Calculated properties

| formula | space group | functional | result |
|---|---|---|---|
| Sr2Rh5B4 | Fmmm | DFT (r2SCAN) | relative spread of the superconducting gap Δ_k across the Fermi surface in r2SCAN 100 %; intrinsic coherence length ξ_0 from r²SCAN 46 nm; λ_L (clean limit, r2SCAN) 76 nm; λ⟨ω²⟩ (r2SCAN) 990 meV²; logarithmic moment ω_log of the Eliashberg spectral function at the r2SCAN level 28.6 meV |
| MgIrSb | F-43m | DFT (r2SCAN) | relative spread of the superconducting gap Δ_k across the Fermi surface in r2SCAN 35 %; intrinsic coherence length ξ_0 from r²SCAN 418 nm; λ_L (clean limit) 38 nm; λ⟨ω²⟩ (r2SCAN) 120 meV²; logarithmic moment ω_log of the Eliashberg spectral function at the r2SCAN level 10.6 meV |